RhPt3Zn4 (P4/mmm); r2SCAN+SOC; E_form: -0.56 eV/atom
PbZn2CdSSe3 (Pmm2); BLYP; E_form: -0.71 eV/atom